At the r²SCAN level, Ba2Ca3Zn2 (Cmmm, no. 65) shows an interband imaginary permittivity ε″ at 0.5 eV of 45, an interband imaginary permittivity ε″ at 0.75 eV of 36, an interband imaginary permittivity ε″ at 1 eV of 41, an interband imaginary permittivity ε″ at 1.25 eV of 21, an interband imaginary permittivity ε″ at 1.5 eV of 14 and an interband imaginary permittivity ε″ at 2 eV of 6.9.
According to r2SCAN+rVV10, AgBi2SbS5 (Cmc21) has an elastic constant C44 of 15.1 GPa, an elastic constant C55 of 18.3 GPa and an elastic constant C66 of 9.9 GPa.